Calculated properties

RPBE gives an O vacancy near the interface of SiO2 on relaxed Si0.25Ge0.75(001) (0.1 Å into the Si0.25Ge0.75 from interface 1, total charge 0, reaction: Si-Si + HF → Si-F + H-Si) (remark: one path at one site in one model; an end point may not be fully relaxed; the path dips below its start; not checked against measurements) an energy change from the isolated neutral site and gaseous HF to the initial state of 0.32 eV.